Computed values

crystal, space group, system, method, result
zinc-blende aluminium nitride, -, -, DFT-PBEsol, energy relative to the wurtzite structure 22.43 meV/atom
ordered Cd0.5Hg0.5Se, No. 115, -, DFT-PBE, bulk modulus 44 GPa
ordered Ge0.5Si0.5O2, No. 65, under uniaxial strain of +2% in the [010] direction, DFT-PBE, longest distance from Si to its first shell of neighbours 1.831 Å; mean transverse strain -0.130 %
Pt4SiPb3, Pm, -, DFT-r2SCAN, calculated band gap 0.00 eV
211 MAX phase vanadium aluminium carbide, -, under biaxial strain of -1% in the (0001) plane, DFT-PBE, volume 11.9 Å³ per atom
Si3GeAs4SeO, P1, -, DFT-PBEsol, density 3.988 g/cm³; mean distance to the nearest neighbour 2.139 Å; lattice constant a 6.186 Å; lattice constant b 6.406 Å; lattice constant c 6.413 Å; mean distance from the As site to its 3 nearest neighbours 2.391 Å
Ti4WC5, No. 166, -, LAK, density of states within about 0.2 eV of the Fermi level 0.195 states/eV per atom
Cs2PdF4, I4/mmm, on the lattice of Cs2CuF4, DFT-PBEsol, mean distance to the nearest neighbour 2.344 Å; mean distance from the Pd site to its 6 nearest neighbours 2.126 Å